{"formula": "RuO4/Ru(0001), clean surface", "case": "coverage 0.99 per nm², reacted: split into RuO2 (on Ru) and 2 × O (on Ru), 2 Ru-O bonds opened", "xc": "vdW-DF2", "remark": "the same calculation in r2SCAN+rVV10 missed its lab check; other products may be lower", "reactive adsorption energy from the gas (negative if exothermic) [eV]": -5.28}
{"formula": "CoCp2 adsorbed on bare Pt(111)", "case": "coverage 0.94 per nm², reacted: split into CoC10H9 (on Pt) and H (on Pt), 1 C-H bond opened", "xc": "rev-vdW-DF2", "remark": "the same calculation in r2SCAN+rVV10 missed its lab check; other products may be lower", "reactive adsorption energy from the gas (negative if exothermic) [eV]": -2.53}
{"formula": "EtOH adsorbed on bare AlN(10-10)", "case": "coverage 1.08 per nm², reacted: split into C2H5O (on Al) and H (on N), 1 O-H bond opened", "xc": "rev-vdW-DF2//r²SCAN+rVV10", "remark": "not checked against measurements; other products may be lower", "reactive adsorption energy from the gas (negative if exothermic) [eV]": -3.03}
{"formula": "CF3COOH/Si(100)-(2×1)-H (one H bonded to each dimer atom)", "case": "coverage 0.85 per nm², reacted: 1 of its O on 1 Si, 1 of its C on 1 Si, inserted into a surface bond, and in the surface 1 Si-Si bond opened", "xc": "ωB97M-V//r²SCAN+rVV10", "remark": "not checked against measurements; other products may be lower", "reactive adsorption energy from the gas (negative if exothermic) [eV]": -1.27}
{"formula": "trisilylamine adsorbed on W(110), with half a layer of O in threefold hollows (2×1)", "case": "coverage 0.88 per nm², reacted: split into Si3NH7 (on O and W) and 2 × H (on W), 2 Si-H bonds opened", "xc": "r²SCAN+rVV10", "remark": "not checked against measurements; other products may be lower", "reactive adsorption energy from the gas (negative if exothermic) [eV]": -2.89}
{"formula": "CF2 on α-cristobalite SiO2 (101) with 4.9 CH3 groups bonded to Si per square nanometre", "case": "coverage 0.61 per nm², reacted: CHF2 (with H from the surface, on C)", "xc": "ωB97M-V//r²SCAN+rVV10", "remark": "not checked against measurements; other products may be lower", "reactive adsorption energy from the gas (negative if exothermic) [eV]": -2.63}
{"formula": "F2 adsorbed on β-Si3N4(0001) with 6.0 OH and 6.0 NH per nm²", "case": "coverage 0.67 per nm², reacted: split into HF (with H from the surface, unbound) and F (on N), 1 F-F bond opened", "xc": "rev-vdW-DF2//r²SCAN+rVV10", "remark": "not checked against measurements; the surface is metastable, as it has a lower form; other products may be lower", "reactive adsorption energy from the gas (negative if exothermic) [eV]": -2.37}
{"formula": "MoO2Cl2 on the bare Ta-terminated θ-TaN(0001) surface", "case": "coverage 1.12 per nm², reacted: split into MoCl (on Ta), 2 × O (on Ta) and Cl (on Ta), 2 Mo-O and 1 Mo-Cl bonds opened", "xc": "rev-vdW-DF2", "remark": "the same calculation in r2SCAN+rVV10 missed its lab check; the surface is metastable, as it has a lower form; other products may be lower", "reactive adsorption energy from the gas (negative if exothermic) [eV]": -8.63}
{"formula": "HBr/α-Al2O3(0001) (clean surface)", "case": "coverage 0.73 per nm², reacted: split into Br (on Al) and H (on O), 1 Br-H bond opened", "xc": "ωB97M-V//r²SCAN+rVV10", "remark": "not checked against measurements", "reactive adsorption energy from the gas (negative if exothermic) [eV]": -2.21}
{"formula": "N2O on O-precovered Mo(110) (half monolayer, threefold hollows, 2×1 periodicity)", "case": "coverage 0.89 per nm², reacted: split into N2 (on Mo) and O (on Mo), 1 N-O bond opened", "xc": "vdW-DF2", "remark": "not checked against measurements; other products may be lower", "reactive adsorption energy from the gas (negative if exothermic) [eV]": -4.30}
{"formula": "SnCl4 on Ir(111) with one fcc-hollow O per four surface Ir atoms in a (2×2) arrangement", "case": "coverage 0.98 per nm², reacted: split into SnCl (on Ir) and 3 × Cl (on Ir), 3 Sn-Cl bonds opened", "xc": "r²SCAN+rVV10", "remark": "not checked against measurements; other products may be lower", "reactive adsorption energy from the gas (negative if exothermic) [eV]": -2.87}
{"formula": "Si2Cl6 adsorbed on hydroxylated wurtzite ZnO(10-10), with 3.0 terminal OH, 3.0 bridging OH and 3.0 H2O per nm²", "case": "coverage 0.75 per nm², reacted: split into Si2Cl5 (on O) and Cl (unbound), 1 Si-Cl bond opened", "xc": "r²SCAN+rVV10", "remark": "not checked against measurements; other products may be lower", "reactive adsorption energy from the gas (negative if exothermic) [eV]": -2.06}
{"formula": "InMe3 adsorbed on Si0.5Ge0.5(100)-(2×1), with one H on each dimer atom", "case": "coverage 0.82 per nm², reacted: split into InCH3 (on Ge) and 2 × CH3 (on Si), 2 In-C bonds opened", "xc": "r²SCAN+rVV10", "remark": "not checked against measurements; one random arrangement of the alloy; other products may be lower", "reactive adsorption energy from the gas (negative if exothermic) [eV]": -0.97}
{"formula": "NO/RuAl(110), clean surface", "case": "coverage 1.00 per nm², reacted: split into N (on Al and Ru) and O (on Al and Ru), 1 N-O bond opened", "xc": "vdW-DF2", "remark": "the same calculation in r2SCAN+rVV10 missed its lab check; other products may be lower", "reactive adsorption energy from the gas (negative if exothermic) [eV]": -4.53}
{"formula": "H2O adsorbed on bare monoclinic HfO2(001)", "case": "coverage 0.95 per nm², reacted: split into OH (on Hf) and H (on O), 1 O-H bond opened", "xc": "r²SCAN+rVV10", "remark": "the surface is metastable, as it has a lower form; other products may be lower", "reactive adsorption energy from the gas (negative if exothermic) [eV]": -2.58}
{"formula": "atomic O adsorbed on GaN(10-10), with one NH2 on each top Ga and one H on each top N", "case": "coverage 1.01 per nm², reacted: NOH2 (with NH2 from the surface, on Ga)", "xc": "HSE06-D3//r²SCAN+rVV10", "remark": "not checked against measurements; other products may be lower", "reactive adsorption energy from the gas (negative if exothermic) [eV]": -3.18}